First-principles data

DFT-PBEsol predicts that a kink in the B step (close-packed, with a triangular microfacet) on the (111) surface of Cu in Fm-3m (unreconstructed, from the vicinal (17 19 9) surface with kinks 11.4 Å apart and terraces 7.3 Å wide) (remark: the same calculation in r2SCAN+rVV10 missed its lab check; not converged with the slab's thickness or the k-mesh) has an average distance between independent, thermally generated kinks as estimated at 25 °C of 47 nm and an average distance between independent, thermally generated kinks as estimated at 200 °C of 5.5 nm.